Computed values

Task: estimate the RPBE on r2SCAN geometries result for Zn diffusion by exchange with a vacancy in cubic W [Pm-3n, no. 223] (on W's site, paired with a vacancy of W) (remark: not checked against measurements).
Answer: barrier to long-range 3D migration 2.85 eV, energy of the highest solute–vacancy exchange transition state above the lowest-energy solute–vacancy pair 1.32 eV and binding energy of the solute–vacancy pair (positive values mean binding) 0.21 eV

Q: What does PBEsol on r2SCAN geometries give for Fe_i diffusion in tetragonal AlTiN2 [I4_1/amd, no. 141] (an ordered alloy) (remark: not checked against measurements)?
A: The diffusion barrier along [100] is 0.89 eV, the barrier to long-range 3D migration is 1.03 eV and the solution energy at the highest saddle point, relative to bulk Fe is 7.48 eV.

Task: estimate the PBEsol on r2SCAN geometries result for v_Au migration in cubic Au [Fm-3m, no. 225] (self-diffusion) (remark: not checked against measurements).
Answer: barrier to long-range 3D migration 0.69 eV

Q: What does optB86b-vdW on r2SCAN geometries give for La diffusion by exchange with a vacancy in cubic HfN [Fm-3m, no. 225] (on Hf's site, paired with a vacancy of Hf) (remark: not checked against measurements; activation energies built on it missed their lab check)?
A: The barrier to long-range 3D migration is 4.50 eV and the energy of the highest solute–vacancy exchange transition state above the lowest-energy solute–vacancy pair is 3.53 eV.

Q: What does DFT (r2SCAN) give for Ag_i diffusion in hexagonal TaB2 [P6/mmm, no. 191] (remark: not checked against measurements; the ideal crystal is unstable in this method)?
A: The migration barrier within the (001) plane is 3.54 eV, the upper bound on the migration barrier for three-dimensional diffusion is 4.53 eV, the solution energy at the highest saddle point, relative to bulk Ag is 13.08 eV, the energy of the true interstitial relative to the lowest-energy configuration, in which it occupies a host site is 4.38 eV and the direct interstitial hopping barrier (no intermediate substitutional configuration) is 0.15 eV.

Task: estimate the DFT (PBEsol) result for diffusion of the interstitial C along the coincidence interface of Si-terminated NiSi2(111) with Ta-terminated WC-type TaN(0001) (matched at 7:12 surface cells, rotated by 10.9°, TaN strained by -1% and -1%) (remark: the same calculation in r2SCAN missed its lab check; an idealized interface).
Answer: diffusion barrier along [-101] 1.21 eV, diffusion barrier along [1-21] 1.21 eV, lowest activation energy for migration along the boundary minus that in the bulk 0.71 eV and migration barrier in the easiest direction minus the bulk's, plus the segregation energy -1.92 eV

Q: What does DFT (r2SCAN) give for K diffusion by exchange with a vacancy in orthorhombic TiSi2 [Cmcm, no. 63] (on Si's site, paired with a vacancy of Si, axes a < c < b) (remark: not checked against measurements; activation energies built on it missed their lab check)?
A: The diffusion barrier along [100] is 2.09 eV, the upper bound on the migration barrier within the (010) plane is 2.13 eV, the upper bound on the migration barrier for three-dimensional diffusion is 3.49 eV and the energy of the highest solute–vacancy exchange transition state above the lowest-energy solute–vacancy pair is 2.09 eV.

Task: estimate the DFT (r2SCAN) result for diffusion of the Si vacancy along the coincidence interface of Si-terminated NiSi2(111) with N-terminated TiN(111) (matched at 7:12 surface cells, rotated by 10.9°, TiN strained by -2.8% and -2.8%) (remark: this method missed its lab check; an idealized interface).
Answer: diffusion barrier along [-101] 1.36 eV, diffusion barrier along [1-21] 1.36 eV, lowest activation energy for migration along the boundary minus that in the bulk -0.02 eV and migration barrier in the easiest direction minus the bulk's, plus the segregation energy 0.00 eV

Q: What does DFT (r2SCAN) give for Ni migration by the vacancy mechanism in CaF2 [Fm-3m] (path: the lowest for long-range travel, on Ca's site, paired with a vacancy of Ca, charge -2) (remark: not checked against measurements)?
A: The migration energy ΔE_m is 1.58 eV.

Task: estimate the RPBE result for diffusion of the pair of substitutional Sb and a vacancy on Si sites in bulk C11b WSi2 (remark: not checked against measurements).
Answer: activation barrier for migration 0.98 eV

Q: What does DFT (r2SCAN) give for Co_i diffusion in orthorhombic ZrSi2 [Cmcm, no. 63] (axes c < a < b) (remark: not checked against measurements)?
A: The diffusion barrier along [001] is 3.78 eV, the upper bound on the migration barrier within the (010) plane is 3.81 eV, the upper bound on the migration barrier for three-dimensional diffusion is 4.99 eV and the solution energy at the highest saddle point, relative to bulk Co is 2.52 eV.

Q: What does optB86b-vdW on r2SCAN geometries give for Ru diffusion by exchange with a vacancy in cubic AlIr [Pm-3m, no. 221] (starting from Ru on Al's site and a vacancy of Al, whose lowest pair has Ru moved to Ir's site) (remark: not checked against measurements; an upper bound; activation energies built on it missed their lab check)?
A: The barrier to long-range 3D migration is 1.90 eV and the energy of the highest solute–vacancy exchange transition state above the lowest-energy solute–vacancy pair is 1.66 eV.

Task: estimate the PBEsol on r2SCAN geometries result for Be diffusion by exchange with a vacancy in cubic AlSc [Pm-3m, no. 221] (on Al's site, paired with a vacancy of Al) (remark: not checked against measurements; the whole cell distorts, so it may depend on the cell's size; an upper bound; activation energies built on it missed their lab check).
Answer: barrier to long-range 3D migration 2.61 eV and energy of the highest solute–vacancy exchange transition state above the lowest-energy solute–vacancy pair 2.48 eV

Task: estimate the DFT (r2SCAN) result for Cr_i diffusion in trigonal W2C [P-31m, no. 162] (remark: not checked against measurements).
Answer: migration barrier within the (001) plane 1.15 eV, barrier to long-range 3D migration 1.70 eV and solution energy at the highest saddle point, relative to bulk Cr 5.48 eV

Q: What does DFT (PBEsol) give for v_O-mediated C_O diffusion in zircon-type ZrSiO4 (path: the lowest for long-range travel, charge -2) (remark: not checked against measurements)?
A: The migration energy ΔE_m is 3.37 eV, the migration volume (positive if pressure raises the barrier) is -11.3 Å3, the dE_m/dε for in-plane biaxial strain, (001) plane (ε > 0 in tension) is 366 meV/% and the strain derivative of the migration barrier for uniaxial stress along [100] (tensile strain positive) is 173 meV/%.

Q: What does PBEsol on r2SCAN geometries give for Ti diffusion by exchange with a vacancy in hexagonal HfB2 [P6/mmm, no. 191] (on Hf's site, paired with a vacancy of Hf) (remark: not checked against measurements; activation energies built on it missed their lab check)?
A: The migration barrier within the (001) plane is 6.42 eV, the upper bound on the migration barrier for three-dimensional diffusion is 9.01 eV and the energy of the highest solute–vacancy exchange transition state above the lowest-energy solute–vacancy pair is 5.80 eV.

Task: estimate the DFT (PBEsol) result for diffusion of the Al self-interstitial along the coincidence interface of NiAl(110) with Ta-terminated WC-type TaN(0001) (matched at 13:20 surface cells, rotated by 16.1°, TaN strained by 1.5% and -0.6%) (remark: the same calculation in r2SCAN missed its lab check; an idealized interface; a path might leave an antisite behind).
Answer: diffusion barrier along [001] 1.69 eV and diffusion barrier along [1-10] 1.69 eV

Q: What does optB86b-vdW on r2SCAN geometries give for Mg_i diffusion in cubic HfC [Fm-3m, no. 225] (remark: not checked against measurements)?
A: The barrier to long-range 3D migration is 1.57 eV and the solution energy at the highest saddle point, relative to bulk Mg is 9.30 eV.

Q: What does PBEsol on r2SCAN geometries give for Cu migration by the interstitial mechanism in Mo3Si [Pm-3n] (remark: not checked against measurements)?
A: The barrier to long-range 3D migration is 0.27 eV and the solution energy at the highest saddle point, relative to bulk Cu is 6.26 eV.

Q: What does DFT (r2SCAN) give for Co migration by the interstitial mechanism in IrO2 [P42/mnm] (remark: not checked against measurements)?
A: The diffusion barrier along [001] is 0.18 eV, the barrier to long-range 3D migration is 2.42 eV and the solution energy at the highest saddle point, relative to bulk Co is 2.23 eV.

Q: What does DFT (PBEsol) give for Zn_i diffusion in GaP (path: the lowest for long-range travel, charge +2) (remark: not checked against measurements)?
A: The migration energy ΔE_m is 0.59 eV, the migration volume (positive if pressure raises the barrier) is 0.3 Å3, the dE_m/dε for in-plane biaxial strain, (001) plane (ε > 0 in tension) is -2 meV/%, the minimum strain derivative of the migration barrier over orientations, uniaxial stress along [110] (tensile strain positive) is -9 meV/% and the maximum strain derivative of the migration barrier over orientations, uniaxial stress along [110] (tensile strain positive) is 7 meV/%.

Q: What does DFT (r2SCAN) give for Pt_i diffusion in hexagonal Ti3SiC2 [P6_3/mmc, no. 194] (remark: not checked against measurements)?
A: The migration barrier within the (001) plane is 0.23 eV and the solution energy at the highest saddle point, relative to bulk Pt is 0.07 eV.

Q: What does PBEsol on r2SCAN geometries give for Ta_i diffusion in cubic Ni3Si [Pm-3m, no. 221] (remark: not checked against measurements; a lower, disordered structure isn't counted)?
A: The barrier to long-range 3D migration is 2.15 eV and the solution energy at the highest saddle point, relative to bulk Ta is 6.24 eV.

Q: What does DFT (r2SCAN) give for Sb diffusion by exchange with a vacancy in cubic Ir [Fm-3m, no. 225] (on Ir's site, paired with a vacancy of Ir) (remark: not checked against measurements)?
A: The barrier to long-range 3D migration is 2.70 eV, the energy of the highest solute–vacancy exchange transition state above the lowest-energy solute–vacancy pair is 0.79 eV and the binding energy of the solute–vacancy pair (positive values mean binding) is 0.62 eV.